{"compound": "MoWS₄", "system": "isolated sheet, +1% uniaxial strain in its plane, at right angles to a shortest lattice vector", "method": "Stillinger-Weber (force field)", "lowest optical phonon at the zone centre (negative if imaginary) [cm⁻¹]": 140.8}
{"compound": "cubic BaTiO3", "space_group": "Pm-3m", "system": "+2% biaxial strain in the (001) plane", "method": "PET-OMat-S (machine-learned potential)", "lowest optical phonon at the zone centre (negative if imaginary) [cm⁻¹]": -319.2}
{"compound": "trigonal SnCdCaH₂", "space_group": "P3m1", "method": "MACE-MPA-0 (machine-learned potential)", "lowest optical phonon at the zone centre (negative if imaginary) [cm⁻¹]": -44.25}
{"compound": "orthorhombic TaZr₂TiSi₄", "space_group": "Pmm2", "method": "PET-OMat-S (machine-learned potential)", "lowest optical phonon at the zone centre (negative if imaginary) [cm⁻¹]": -63.65}
{"compound": "rhombohedral In₈TeSSe₆", "space_group": "R3m", "method": "PBE+D3(BJ)", "lowest optical phonon at the zone centre (negative if imaginary) [cm⁻¹]": 38.13}
{"compound": "tetragonal MgKSb", "space_group": "P4/nmm", "method": "PBEsol", "lowest optical phonon at the zone centre (negative if imaginary) [cm⁻¹]": 76.00}
{"compound": "hexagonal V₃Ga₃N₈", "space_group": "P-6", "method": "SevenNet-0 (machine-learned potential)", "lowest optical phonon at the zone centre (negative if imaginary) [cm⁻¹]": -68.83}
{"compound": "Pb2CdBr6", "space_group": "P3m1", "method": "rev-vdW-DF2", "lowest optical phonon at the zone centre (negative if imaginary) [cm⁻¹]": 13.45}